Calculated properties

Calculations on Cd3F8Tl2 [C2/m, monoclinic] with r²SCAN shifted to the HSE06 gap yield a n∞ of 1.65, an ε∞ of 2.71, an index of refraction n for 589 nm light of 1.68, a zero-frequency electronic birefringence Δn(0) of 0.006, an optical anisotropy Δn (589 nm) of 0.007 and an Abbe no. of 30. Calculations on MgZnTe2 [Pna21] with r²SCAN+rVV10 yield an average Bader volume of Mg of 7.6 Å³, an average Bader volume of Zn of 16.9 Å³ and an average Bader volume of Te of 49.2 Å³. With DFT-r2SCAN, we obtain for B5CuLuO10 [Ibam, orthorhombic] a second-order elastic constant C44 of 145 GPa, a second-order elastic constant C55 of 35.2 GPa and a second-order elastic constant C66 of 21.8 GPa. With DFT-r2SCAN, we obtain for BiPd5 [C2/m, monoclinic] an average Bader volume of Pd of 16.0 Å³ and an average Bader volume of Bi of 18.1 Å³. With DFT-r2SCAN, we obtain for 193Ir Mössbauer spectroscopy of Ir2TcW [Cmcm, orthorhombic] an Ir isomer shift δ (vs. Ir metal) of 0.91 mm/s. Calculations on ordered Rb0.5Na0.5GeAs [P3m1, trigonal] with DFT-HSE06 yield a calculated smallest direct gap of 0.86 eV and a calculated band gap including spin-orbit coupling of 0.80 eV. With r²SCAN+rVV10, we obtain for GaLa4OSb [Cmcm, orthorhombic] a volume per atom of 28 Å^3/atom. With r²SCAN+rVV10, we obtain for S2SnSr [P2_1/c, monoclinic] a calculated SOC-corrected minimum direct gap of 1.67 eV. With DFT-r2SCAN, we obtain for Hf3Mo2Pd [Cmmm, orthorhombic] a partial DOS of Hf 5d states at EF per eV and Hf atom of 0.62, a partial DOS of Mo 4d states at EF per eV and Mo atom of 1.61 and a partial DOS of Pd 4d states at EF per eV and Pd atom of 0.23. Calculations on AuBaLaSi3 [Fmmm, orthorhombic] with DFT-r2SCAN yield an average Bader volume of Ba of 25.4 Å³, an average Bader volume of La of 24.3 Å³, an average Bader volume of Au of 28.2 Å³ and an average Bader volume of Si of 22.3 Å³. With DFT-r2SCAN, we obtain for ordered Na0.75Li0.25AgF2 [C2/m, monoclinic] a hole effective mass at 3 degrees from the crystallographic c direction of 5.8 m_e, a hole effective mass along the b axis of 12 m_e and a hole effective mass at 3° from the normal to the bc plane of 44 m_e. Calculations on BaF8Ni2 [C2, monoclinic] with r²SCAN+U yield an enthalpy of formation of -2.5 eV per atom. With r²SCAN+rVV10, we obtain for GeP2S6 [R3, rhombohedral] a volume per atom of 21 Å^3/atom. With DFT-r2SCAN, we obtain for CaPtZn [P6_3/mmc, hexagonal] an enthalpy of formation of -0.8 eV per atom. With DFT-r2SCAN, we obtain for Co2Pd8Pt [C2/m, monoclinic] an enthalpy of formation of 0.0 eV per atom. With DFT-r2SCAN, we obtain for MgRuSb [P4/nmm] a volume per atom of 20 Å^3/atom. With DFT-r2SCAN, we obtain for Pt2Sr2Zn15 [R-3m, rhombohedral] an interband imaginary permittivity ε″ at 0.5 eV of 155, an interband imaginary permittivity ε″ at 0.75 eV of 95, an interband imaginary permittivity ε″ at 1 eV of 63, an interband imaginary permittivity ε″ at 1.25 eV of 39, an interband imaginary permittivity ε″ at 1.5 eV of 26 and an interband imaginary permittivity ε″ at 2 eV of 17. Calculations on CrRh2Si [Cmcm, orthorhombic] with DFT-r2SCAN yield a minimum Rh–Si interatomic distance of 2.41 Å and a minimum Rh–Cr interatomic distance of 2.65 Å. With r²SCAN+U, we obtain for Bi2NiO8Ru [Cmmm, orthorhombic] a modulus of rigidity of 79.1 GPa, an E of 204 GPa, a negative ratio of transverse to axial strain of 0.29, a calculated density of 8.01 g/cc, a bulk modulus −V(∂P/∂V) of 157 GPa and an A^U of 1.5. With DFT-r2SCAN, we obtain for Au4CuMg2Sr [R-3m, rhombohedral] an enthalpy of formation of -0.5 eV per atom. With r²SCAN+U, we obtain for CrLiO6Si2 [C2/c, monoclinic] a second-order elastic constant C44 of 83.0 GPa, a second-order elastic constant C55 of 76.2 GPa, a second-order elastic constant C66 of 102 GPa, a second-order elastic constant C15 of 25.1 GPa, a second-order elastic constant C25 of 2.9 GPa and a second-order elastic constant C35 of -3.0 GPa. Calculations on Co2CuTi [Fm-3m, cubic] with DFT-r2SCAN yield an enthalpy of formation of -0.1 eV per atom. Calculations on BiSb2Sr [P4/mmm, tetragonal] with r²SCAN+rVV10 yield a B0 of 51 GPa. With r²SCAN+rVV10, we obtain for Hf2InTe4 [P2/m, monoclinic] an interband imaginary permittivity ε″ at 3 eV of 7.5 and an interband imaginary permittivity ε″ at 5 eV of 12. Calculations on Ga7In12Mg [R-3, rhombohedral] with DFT-r2SCAN yield a density of states at the Fermi level of 0.40 per eV per atom. With DFT-r2SCAN, we obtain for CaY5Se6 [C2/m] a volume per atom of 24 Å^3/atom. Calculations on MgTiPdAu [F-43m] with DFT-r2SCAN yield an average Mg Bader charge of 1.60 e, an average Ti Bader charge of 1.51 e, an average Pd Bader charge of -1.35 e and an average Au Bader charge of -1.76 e. With r²SCAN+rVV10, we obtain for La3Au3Bi4 [I-43d] an energy spacing of the two uppermost valence bands of 0.00 eV. With DFT-r2SCAN, we obtain for Au3Ba2In4Rh [P-4m2, tetragonal] a volume per atom of 26 Å^3/atom. Calculations on Fr2LiCrCl6 [P-3m1] with r²SCAN+U+rVV10 yield an electron effective mass mn* (density of states) of 11 m_e, an effective density of states for electrons at T = 300 K of 9.1e+20 per cm³, an energy offset of the next same-spin conduction band of 0.00 eV, a mh* of 8.1 m_e, a density-of-states mass md* for holes of 8.2 m_e and an effective DOS Nv (T = 300 K) of 5.9e+20 per cm³. With DFT-r2SCAN, we obtain for tetragonal dimanganese boride (remark: metallic, and in good metals electrons carry most of the heat) a B/G ratio of 1.25, a speed of sound (longitudinal) of 7.86 km s⁻¹, a shear-wave speed cs of 4.89 km s⁻¹, an average acoustic velocity of 5.39 km s⁻¹, a characteristic Debye temperature Θ of 767 K and a minimal lattice thermal conductivity (k_min) of 2.2 W/m·K. As measured, Mn2B (phase not stated) has a Debye temperature of 320 K (calorimetric, low-temperature specific heat). Calculations on Cs2HfMo3O12 [C2/c, monoclinic] with DFT-r2SCAN yield an energy spacing of the two uppermost valence bands of 0.00 eV.